Computed values

Within HSEsol, a thin (001)-oriented layer of P1 Sn1 Sr1 (around 9 Å in thickness, indices relative to the ordered structure's axes, outermost Sn exchanged for In) is found to have a conduction band minimum below the vacuum level of 4.46 eV.